Computed values

Q: What does r2SCAN meta-GGA give for the (110) HfSnO4 surface (I41md) (7.2 Å thick layer)?
A: The mean nearest-neighbour (NN) spacing is 1.998 Å, the film thickness measured between the outermost atomic centers is 6.791 Å and the minimum interatomic distance is 1.960 Å.

Task: estimate the PET-MAD-S 1.6 (machine-learned potential) result for the (111) fluorite-type BaCl2 surface (4.3 Å thick layer).
Answer: surface energy γ 0.24 J m-2

Q: What does r2SCAN meta-GGA give for a (100)-cut slab of ordered Hf0.5Zr0.5Si (ca. 11 Å thick, in the ordered crystal's own setting, outermost Zr sites occupied by Nb)?
A: The work function φ is 4.02 eV.

Q: What does revPBE give for the (001) surface of rock-salt TaC (Fm-3m) (11.1 Å film) (remark: doubtful: it includes the strain energy of another functional's geometry)?
A: The surface energy γ is 1.51 J m-2.
In experiments on TaC (phase not stated), the mean surface energy is 1.29 J/m² (1373 K).

Task: estimate the DFT (PBE) result for the (11-20) ordered Cd0.5Hg0.5S surface (R3m) (8.4 Å thick layer).
Answer: E_vac − E_VBM 5.83 eV

Task: estimate the LDA+U result for the (100) BiCuSeO surface (P4/nmm) (3.9 Å thick layer) (remark: doubtful: it includes the strain energy of another functional's geometry).
Answer: surface energy γ 0.77 J m-2

Task: estimate the RPBE result for the (100) MoPtNi surface (Imm2) (6.7 Å thick layer) (remark: doubtful: it includes the strain energy of another functional's geometry).
Answer: surface energy γ 2.26 J m-2

Task: estimate the PBE+D3 result for a sheet of Bi2Te3 (R-3m) (1 layer).
Answer: me* 0.09 mₑ

Task: estimate the DFT (PBEsol) result for the (110) surface of rock-salt LaP (Fm-3m) (12.7 Å film).
Answer: work function φ 3.30 eV

Q: What does PET-OMat-S (machine-learned potential) give for Y4Sb2S3 (P-6m2)?
A: The average volume per atom is 27.8 A^3/atom.

Task: estimate the DFT (PBEsol) result for zinc-blende Si0.5Ge0.5 (F-43m).
Answer: ρ 3.933 g/cc, mean nearest-neighbour (NN) spacing 2.399 Å, average distance between Si and its 4 nearest neighbours 2.399 Å and average distance between Ge and its 4 nearest neighbours 2.399 Å

Task: estimate the PET-MAD-S 1.6 (machine-learned potential) result for In on the Sn site (site 1 of 3) in ordered Sn0.375Si0.125Ge0.5 (Cm) (1/12 substitution).
Answer: energy of substitution 0.07 eV

Q: What does DFT-LDA give for the (100) surface of D022 TaAl3 (I4/mmm) (3.8 Å film)?
A: The work function φ is 4.46 eV.
As measured, TaAl3 (phase not stated) has a work function of 3 eV (1500 K, approximate).

Q: What does DFT (PBEsol) give for a neutral K interstitial in K2AlF5 (P4/mmm) (32-atom cell)?
A: The maximum displacement of a host atom from its unrelaxed position is 0.400 Å.

Task: estimate the DFT (PBE) result for MgCdSe2O8 (C2/m).
Answer: average distance between Mg and its 6 nearest neighbours 2.119 Å and average distance between Cd and its 6 nearest neighbours 2.352 Å

Q: What does DFT (PBEsol) give for the (100) surface of ScCu2PS2 (I4/mmm) (7.3 Å film)?
A: The mean nearest-neighbour (NN) spacing is 2.312 Å, the film thickness measured between the outermost atomic centers is 6.361 Å and the minimum interatomic distance is 2.183 Å.